compound  symmetry  functional  lowest optical-branch frequency at the BZ center (negative for an imaginary mode) [1/cm]
TaTiW₂Co₈  P3m1, trigonal  PET-OMat-S (machine-learned potential)  -40.50
Mn2AlInN  P4/mmm  SevenNet-l3i5 (machine-learned potential)  83.00
Nb3VMoC5  Cm  PET-OMat-S (machine-learned potential)  73.68
Ni₄AuAl₃  P4/mmm, tetragonal  PET-OMat-S (machine-learned potential)  103.7
Ni9ZnIn2  P4/mmm  PET-OMat-S (machine-learned potential)  86.81
PbBiAsSe₅  P-1, triclinic  DFT (PBEsol)  24.91
Hg3Mg5S7Se  P3m1  PET-MAD-S 1.6 (machine-learned potential)  18.20
Cs5AgO2Te  P4/mmm  MACE-MPA-0 (machine-learned potential)  25.28
Ca2ScTaO6  Fm-3m  SevenNet-0 (machine-learned potential)  -230.6
ordered W₀.₅Mo₀.₅IrNi₂  Amm2, orthorhombic  r2SCAN meta-GGA  105.3
Ag₃BiSe₄  Pmn2₁, orthorhombic  PET-OMat-S (machine-learned potential)  24.31
Zr₄NiGaN₂  P-6m2, hexagonal  PET-OMat-S (machine-learned potential)  63.46
CsY2F7  Cmmm  SevenNet-l3i5 (machine-learned potential)  49.74
Zr₆SnPb  Pm-3, cubic  MACE-MPA-0 (machine-learned potential)  76.02
V3CrN4  R-3m  SevenNet-l3i5 (machine-learned potential)  -115.6
PtNi₈  I4/mmm, tetragonal  EAM (force field)  126.3